First-principles data

Within r²SCAN, CSi3 [C2/m] is found to have an electronic density of states near the Fermi level (within about 0.4 eV) of 0.115 states/eV per atom.
In experiments on bulk NaCl (Fm-3m), the band gap is 8.97 eV. Within HSE, the (110) surface of rock-salt NaCl [Fm-3m] (11.9 Å film) is found to have a theoretical lowest direct band-gap energy E_dir of 5.590 eV.
A neutral In vacancy in InGa2AlO6 [R3] (40-atom cell) was studied in GGA-PBE, where its cell spin magnetic moment equals 3 Bohr magnetons and its highest spin magnetic moment among all atomic sites equals 0.511 Bohr magnetons.
Within GGA-PBEsol, a tetragonal C3Ta2V(110) slab [I4/mmm] (8.7 Å film) is found to have an E_surf of 1.68 J/m2.
Within GGA-PBEsol, a neutral Ga vacancy in Mg2Ni3Ga [R-3m] (24-atom cell) is found to have an electronic density of states near the Fermi level (within about 0.4 eV) of 0.668 states/eV per atom.
A film, in (111) orientation, of indium metal (about 10 Å thick, with Mg for the outermost In) was studied in PBE+SOC (remark: doubtful), where its electronic density of states near the Fermi level (within about 0.2 eV) equals 0.368 states/eV per atom.
CdI2-type ferrous iodide was studied in rev-vdW-DF2 (remark: not the ground state), where its mean atomic volume equals 30.4 A^3/atom.
a monoclinic As4OsRu(110) slab [P2/m] (5.3 Å film) was studied in HSE, where its electron affinity (EA) equals 4.26 eV.
Within optB88-vdW, a tetragonal AlAsGeSe(110) slab [P4/mmm] (10.9 Å film) is found to have an electronic density of states near the Fermi level (within about 0.2 eV) of 0.205 states/eV per atom.
Substitutional Cu on the Ru site in hexagonal B4ReRu [P-6m2] (1 in 4) was studied in r²SCAN, where its substitution energy E_sub equals 2.34 eV.
monoclinic C3GeSi4 [Cm] was studied in revPBE, where its electronic density of states near the Fermi level (within about 0.2 eV) equals 0.140 states/eV per atom.
Within r²SCAN, substitutional Ga on the Pb site in hexagonal PbS2Ta [P63/mmc] (12.5% Ga) (remark: doubtful) is found to have an electronic density of states near the Fermi level (within about 0.4 eV) of 0.319 states/eV per atom.